When amorphous In-Ga-Zn oxide (In:Ga:Zn = 5:1:6) (defect-free, quenched sample 5) is calculated with LAK ΔSCF on r²SCAN geometries (remark: such values missed their lab check; a learned potential made the glass), the change in the mean binding-energy difference O 1s less In 3d (relative to crystalline In2O3) is -0.01 eV, the change in the mean binding-energy difference O 1s less Ga 2p (relative to crystalline β-Ga2O3) is -0.55 eV and the change in the mean binding-energy difference O 1s less Zn 2p (relative to crystalline ZnO) is -0.58 eV.